O vacancy in a stack of monoclinic HfO2(001) sandwiched between TiN(111) electrodes, site in the monoclinic-phase HfO2 film with 3 Hf bonds, 4.5 Å from the electrode's outermost plane at interface 1, 6.3×10¹³ cm⁻²
functional: LAK
remark: one site in one model
electrons donated by the defect to the electrode (Bader): 0.03